Compound  Space group  Method  Remark  ΔHf [eV per atom]
CsAlSe2  C2/c  LDA  doubtful: it includes the strain energy of another functional's geometry  -1.16
CsBiSTe  R3m  PBEsol  -  -0.71